Task: estimate the r2SCAN meta-GGA result for Ba2SrO3 (C2/m) (C2 atomic arrangement).
Answer: ΔE relative to the Immm configuration -0.677 meV/atom